Formula  Symmetry  Functional  Energy of mixing from Sr4SSe3 and Sr4STe3 in the Cmmm structure [meV/atom]
ordered SrS₀.₂₅Te₀.₅Se₀.₂₅  #65  MACE-MPA-0+D3(BJ) (machine-learned potential)  39.01